Simulation summary

Compound & Symmetry & Case & Method & Remark & ΔH relative to I-43d [meV atom⁻¹] \\
\hline
trisilicon tetranitride & P63/m & 20 GPa, relaxed from the P63 structure & vdW-DF & doubtful: it includes the strain energy of another functional's geometry & 13.89 \\